## BaYAgSe3(011) surface in Cmcm, no. 63, Ag-terminated, with Se beneath, from the bulk band edges
HSE06 results
E_vac − E_VBM: 5.66 eV